Computed values

* α-cristobalite SiO2(101) with 4.9 single silanols per nm², reaction Al-O-H* + ZrCl4 → Al-O-ZrCl3* + HCl (next cycle's ligand exchange; following O-H* + AlMe3 → O-AlMe2* + CH4 and then O-AlMe2* + H2O → O-AlMe(OH)* + CH4 and then O-AlMe(OH)* + H2O → O-Al(OH)2* + CH4; the grafted Al is bonded to one O and one OH of the surface), 1.63 nm² cell: HSE06-D3(BJ)//r²SCAN+rVV10 (remark: the starting surface has a lower form) lowest unoccupied level of the slab (after the step, with any gaseous product gone, relative to vacuum) -3.03 eV
* otherwise bare GaP(110) surface, reaction Ga(C2H5)2* → GaC2H5* + H* + C2H4(g) (β-hydride elimination; the group's β H atom goes to a surface Ga atom that is three or more bonds from its site) at two bonded surface atoms (Ga-H and P-Ga(C2H5)2), A_cell = 1.25 nm²: HSE06-D3(BJ)//r²SCAN+rVV10 (remark: its k-points omit Γ, so the gap may be too wide) lowest unoccupied level of the slab (after the step, with any gaseous product gone, relative to vacuum) -3.15 eV
* β-Si3N4(0001) slab with 6.0 NH2 and 6.0 NH surface sites per nm², reaction N-H* + SiH3Me → N-SiH2Me* + H2 (first ligand exchange), A_cell = 1.50 nm²: HSE06-D3(BJ)//r²SCAN+rVV10 lowest unoccupied level of the slab (after the step, with any gaseous product gone, relative to vacuum) -0.78 eV
* α-Al2O3(0001) hydroxylated to 5.1 terminal OH/nm² and 5.1 bridging OH/nm², reaction O-H* + ZnEt2 → O-ZnEt* + C2H6 (first ligand exchange), A_cell = 1.37 nm²: HSE06-D3(BJ)//r²SCAN+rVV10 lowest unoccupied level of the slab (after the step, with any gaseous product gone, relative to vacuum) -1.65 eV
* H-terminated Ge(110) (one H per surface Ge atom), etch step (*Ge)(*GeH)2Ge• + C2F6(g) → (*Ge)(*GeH)2GeF + CF3(CF2)(g) (the dangling bond taking F from C2F6), A_cell = 1.36 nm²: HSE06-D3(BJ)//r²SCAN+rVV10 (remark: its k-points omit Γ, so the gap may be too wide) lowest unoccupied level of the slab (after the step, with any gaseous product gone, relative to vacuum) -2.89 eV
* H-terminated Si(001)-(2×1), reaction Ga(CH3)3(g) + H* → Ga(CH3)2* + CH4(g) (exchange with a surface group; the two bonds swap partners) at a surface Ge atom next to Si, A_cell = 2.36 nm²: r²SCAN+rVV10 (remark: its k-points omit Γ, so the gap may be too wide) lowest unoccupied level of the slab (after the step, with any gaseous product gone, relative to vacuum) -3.22 eV
* Si(100)-(2×1):H with one H per dimer atom, etch step (*Si)2(*SiH)Si• + CH3Cl(g) → (*Si)2(*SiH)SiCl + CH3(g) (the dangling bond taking Cl from CH3Cl), A_cell = 1.18 nm²: HSE06-D3(BJ)//r²SCAN+rVV10 (remark: its k-points omit Γ, so the gap may be too wide) lowest unoccupied level of the slab (after the step, with any gaseous product gone, relative to vacuum) -3.61 eV
* (10-10) surface of AlN with one OH bonded to each outermost aluminum atom and one H to each outermost nitrogen atom, etch step *Al + *OH + HF(g) + HF(g) → *Al-F + HF(g) + H2O(g) (HF turning OH into H2O, with a second HF as the proton's relay), A_cell = 0.93 nm²: HSE06-D3(BJ)//r²SCAN+rVV10 (remark: the surface is metastable, as it has a lower form) lowest unoccupied level of the slab (after the step, with any gaseous product gone, relative to vacuum) -1.91 eV